First-principles data

[r²SCAN] BaCdMnZn₂As₂O₂ [No. 107], on the lattice of BaSrMnZn2As2O2: magnetization M = 0.52 μB per atom